DFT results

At the ωB97X-D3(BJ) level, gaseous CCl2I2⁺ (doublet, rearranged, cation of: dichlorodiiodomethane) shows a shortest d(C–Cl) of 1.716 Å and a shortest d(C–I) of 2.149 Å.